Simulation summary

| compound | space group | system | functional | remark | result |
|---|---|---|---|---|---|
| SrAl2 | Fd-3m | cell parameters taken from CaAl2 | r²SCAN | - | calculated band gap 0.00 eV |
| PbSrZr2O6 | P4/mmm | - | GGA-PBEsol | doubtful | hole mass (harmonic mean over directions) 1.587 m_e |